PbTeO₃ (space group No. 76) / r2SCAN / density: 7.37 g/cm³ / energy above competing phases: -10 meV/atom / cohesive energy: 3.94 eV/atom; vs experiment: PbTeO3 (plumbotellurite, α, orthorhombic): density 7.2 g/cm³